DFT results

At the r2SCAN+rVV10 level, La/Ta co-doped tetragonal Hf0.5Zr0.5O2 (P42/nmc) with 6.25% La and 6.25% Ta on the cation sites (stress-free, one quasi-random Hf14Zr14La2Ta2O64 cell) (remark: not checked against measurements) shows a smallest pseudocubic lattice constant of 5.099 Å, a second-longest pseudocubic lattice parameter of 5.114 Å and a largest pseudocubic lattice parameter of 5.209 Å.
At the ωB97M-V//PBE0-D3(BJ) level, gaseous VCp2 shows a ground-state spin multiplicity, M = 2S + 1 of 4.
At the rev-vdW-DF2 level, the reaction MoO2I2(g) + 3 BH3(g) → Mo(s) + BHI2(g) + 2 BH2OH(g) + H2(g) (remark: this method missed its lab check, putting depositions too far uphill) shows an electronic energy of reaction of -3.57 eV, a Gibbs reaction energy at 200 °C, all gases at 1 bar each of -3.29 eV, a Gibbs reaction energy at 300 °C, all gases at 1 bar each of -3.28 eV and a Gibbs reaction energy at 400 °C, all gases at 1 bar each of -3.26 eV.
At the HSE06-D3(BJ)//r2SCAN+rVV10 with a ωB97M-V cluster correction level, the etch step (*O)2SiF2 + HF(g) + HF(g) → (*O)SiF3 + *OH + HF(g) (HF breaking the Si-O back bond, with a second HF as the proton's relay; once the site has reacted with 1 HF) on a-SiO2 slab carrying 1.4 free OH per nm² of surface (at the Si that starts bonded to F at 1.58, F at 1.58, O at 1.59 and O at 1.60 Å, whose 1.60 Å bond breaks, 1.45 nm² cell) (remark: r2SCAN+rVV10 missed its lab check on barriers; one patch of a glass that a learned potential made; one site of one small amorphous model; the surface is metastable, as it has a lower form) shows a transition-state energy minus the sum of the isolated reactant energies of -0.08 eV and an energy barrier for the back reaction from the adsorbed product complex of 0.74 eV.
According to ωB97M-V//ωB97X-D3(BJ), the gas-phase ligand-exchange reaction HfCl4 + SiH2I2 → HfCl3I + SiH2ClI has an Eckart κ(T) for the highest transition state at T = 100 °C of 1, an Eckart κ(T) for the highest transition state at T = 200 °C of 1, an Eckart κ(T) for the highest transition state at T = 300 °C of 1 and an Eckart κ(T) for the highest transition state at T = 400 °C of 1.
According to transition-state theory on optB88-vdW//r2SCAN+rVV10, tricarbonyl(cycloheptatriene)molybdenum adsorbed on a full inhibitor layer of acetic acid (bound by AcOH + NH2* → C2H3O2* + NH3; 4.3 per nm²), less one molecule per cell, on a-Si3N4 with 4.3 NH2/nm² and 4.3 NH/nm² (1.16 nm² cell, gas at 10 Pa) (remark: not checked against measurements; one patch of a glass that a learned potential made; the slab has a lower form; with estimated vibrations) has a log10 θeq of the intact molecule at 250 °C, neglecting reactions of -4.7.
At the harmonic transition-state theory on optB88-vdW//rev-vdW-DF2 level, the reaction Ti(N(CH3)2)3(Cp)* → Ti(CH3NCH2)(N(CH3)2)2(Cp)* + H* on Al-terminated γ-TiAl(110) (remark: the same calculation in rev-vdW-DF2 missed its lab check on barriers) shows a log10 of the forward rate constant in s⁻¹ at 200 °C of 2.2, a log10 of the forward rate constant in s⁻¹ at 300 °C of 4.0, a log10 of the forward rate constant in s⁻¹ at 400 °C of 5.2, a log₁₀(k_−1/s⁻¹), reverse step, per site with θ = 1 for each reacting adsorbate, T = 300 °C of 2.7 and a log10 of the probability of reaction per surface impingement from the gas at 300 °C of -6.7.
At the r2SCAN-D4/SMD//B3LYP-D4 with 12 explicit outer waters level, the conversion of aqueous [Au(H2O)2]⁺ and C5H7O2⁻ into dissolved [Au(C5H7O2)(H2O)] plus H2O (ligand, in any protonation state: acetylacetonate) (remark: the same calculation in ωB97M-V/SMD missed its lab check; the method's mean absolute error on like measurements is 1.9 log units) shows a log10 of the association constant at 25 °C of 11.0.
At the PBEsol (partly with r2SCAN force constants) + T-matrix and Boltzmann transport level, Cl_O in α-Al2O3 (charge +1, no free-carrier scattering, 1e20 defects/cm³, averaged over directions) (remark: the same calculation in r2SCAN missed its lab check on dopants that give free carriers; the defect's scattering is probably a little low) shows a phonon thermal conductivity kph at 300 K for a Casimir length of 20 nm of 11.1 W/m·K, a phonon thermal conductivity kph at 300 K for a Casimir length of 100 nm of 17.9 W/m·K and a phonon thermal conductivity kph at 300 K for a Casimir length of 1000 nm of 26.4 W/m·K.
According to a collision-limit estimate on PBE0-D3(BJ), the gas-phase reaction MoO2F2 → MoO2F + F (remark: not checked against measurements) has a log10 k∞ (s⁻¹), upper bound, 200 °C of -41.6, a log10 k∞ (s⁻¹), upper bound, 300 °C of -31.2 and a log10 k∞ (s⁻¹), upper bound, 400 °C of -24.0.
At the PBEsol + Boltzmann transport with a constant relaxation time level, AuCu3-type LuPd3 (r2SCAN structure) (remark: the same calculation in r2SCAN missed its lab check on Hall coefficients for a constant mean free path) shows an ordinary Hall effect (OHE) coefficient at 295 K (weak field, negative for electrons) of 1.44 ×10⁻¹⁰ m³/C.
At the transition-state theory on rev-vdW-DF2//r2SCAN+rVV10 level, the reaction F* + BuSH → SBu* + HF (BuSH = butanethiol) on amorphous HfO2 surface with 6.7 F atoms per nm² (1.19 nm² cell, gas at 10 Pa) (remark: this method missed its lab check on sticking probabilities; one patch of a glass that a learned potential made; the slab has a lower form) shows a log10 of the reactive sticking probability at 250 °C of -10.4.
At the PBEsol level, θ-CuAl2 (101)[010] symmetric tilt grain boundary containing interstitial O (one solute atom per 0.92 nm²) (remark: not checked against measurements; a lower structure of the clean boundary exists) shows a segregation energy at the most stable site, relative to an interstitial site in bulk CuAl2 (negative = favourable) of -0.51 eV.
According to RPBE-D3//r2SCAN+rVV10, HfCl4 on GaAs(100)-(2×2) whose top layer is As dimers, each capped by one H (coverage 0.78 per nm², intact) (remark: not checked against measurements) has an E_ads (negative for stable adsorption) of -0.85 eV.
At the harmonic transition-state theory on rev-vdW-DF2 level, the reaction SiH2CH2CHCH2* → SiHCH2CHCH2* + H* on Ni-terminated δ-Ni2Si(100) (axes b < a < c) (remark: this method missed its lab check on barriers) shows a log10 of the forward rate constant in s⁻¹ at 200 °C of 9.4, a log10 of the forward rate constant in s⁻¹ at 300 °C of 10.2, a log10 of the forward rate constant in s⁻¹ at 400 °C of 10.8 and a log₁₀(k_−1/s⁻¹), reverse step, per site with θ = 1 for each reacting adsorbate, T = 300 °C of 13.1.
At the ωB97X-D3(BJ) level, an intermediate in the gas-phase reaction Ir(CH2CHCH2)(CO)3 + SiH4 → Ir(SiH3)(CO)3 + CH3CHCH2 (singlet, whose only reacting bonds are the old Ir-C and the new Ir-Si) shows a S − S(separated reactants) at 298 K and 1 bar of -132.9 J/(mol K), a r(Ir–H) for the extra bond linking the two reactants of 1.62 Å, an Ir-H Mayer bond order (extra bond between the reactants) of 0.75 and a Σq_Hirshfeld (atoms of reactant 1) of 0.14 e.
According to optB88-vdW//rev-vdW-DF2, RhSi(102) surface (space group Pnma) (outer planes as cut: Rh/Si/RhSi/Si at depths of 0.0/0.6/0.9/1.3 Å, axes: 5.6 × 3.1 × 6.4 Å) (remark: not checked against measurements) has a surface energy per unit area of 2.12 J m-2.
According to DD-PBE0 on HSE06 geometries, the (Sn_Ga + N_O) complex in InGaZnO4 (space group P2/m) (Ga and Zn ordered in rows, charge +1, spin 1/2, on the O site with 2 Ga and 2 Zn at a mean 2.03 Å, about C1 symmetry, nucleus: O with 2 Ga at 1.88 to 2.23 Å and 2 Zn at 1.95 to 1.99 Å, 2.72 Å from the atom with the most spin) has a ¹⁷O hyperfine coupling (Axx + Ayy + Azz)/3 of -17.8 MHz, a ¹⁷O anisotropic hfi parameter (A∥ − a)/2 of -8.23 MHz, a ¹⁷O quadrupolar coupling constant CQ of 3.01 MHz and a local spin population from Voronoi analysis of 0.045 electrons.
At the r2SCAN level, a Ga atom (bonded to 4 O; 2.99 Å from the defect) at an O vacancy (charge +2; the missing O was bonded to 3 Ga; nearest metals Ga at 2.6 Å, Ga at 2.8 Å, Ga at 2.8 Å, Ga at 3.0 Å and Ga at 3.2 Å) in non-crystalline Ga2O3 (remark: such values missed their lab check; a learned potential made the glass) shows a nuclear quadrupole coupling constant C_Q of ⁷¹Ga of -27.7 MHz and a quadrupolar asymmetry of 0.24.
According to ωB97M-V//ωB97X-D3(BJ), the gas-phase dissociation RhCp(CO)(CNMe)⁺ → RhCp(CO)⁺ + CNMe (CNMe: methyl isocyanide) (remark: not checked against measurements) has a ΔE of dissociation at 0 K of 2.51 eV.
According to CCSD(T)//ωB97X-D3(BJ), the dissociative (e,2e) reaction of gas-phase NI2 leading to neutral NI and the I⁺ ion (remark: not checked against measurements) has a 0 K thermochemical threshold energy of 11.50 eV.
According to ωB97M-V/SMD//B3LYP-D4 with no outer waters, aqueous [Ni(C6H15NO3)(H2O)2]²⁺ (octahedral, triplet, ligand bound by 3 alcohol OH and 1 amine N, protonated at coordinated alcohol O ×3; ligand, in any protonation state: triethanolamine) has a Wiberg index of the nickel–amine nitrogen bond of 0.23, a lowest Wiberg bond order from Ni to the ligand's alcohol OH of 0.15, a highest Wiberg bond order from Ni to the ligand's alcohol OH of 0.17, a minimum nickel–water Wiberg bond index of 0.15 and a maximum Ni–OH₂ Wiberg bond index of 0.17.
According to PBE0-D3(BJ)/SMD//B3LYP-D4, the rupture of the Ge–N bond of Ge(OH)3-NH2 (a molecular model of the oxidised surface of germanium nitride) by the HF2⁻ anion in water (3 further explicit waters, etchant at 1 mol/L, associative path) (remark: this method missed its lab check) has a Gibbs free energy barrier at 25 °C (largest rise from the reactants or any preceding minimum) of 32.0 kJ/mol and a decadic logarithm of the Eyring–Polanyi rate per bond in s⁻¹ at 25 °C with etchant at 1 mol dm⁻³ of 7.2.
At the PBEsol level, niobium replacing rhodium at the pure edge (1/2)⟨110⟩ dislocation in Rh (space group Fm-3m) (Burgers vector 1/2⟨110⟩, line along ⟨112⟩, glide plane (111), one defect per 9.3 Å of line) shows a nearest-neighbor distance of Nb at the dislocation core of 2.63 Å, a Löwdin atomic charge of Nb at the dislocation core of 0.27 e, a distance r from the core center, most stable site of 4.3 Å and a percentage excess in Voronoi volume at its preferred site in the pristine core of 4.8 %.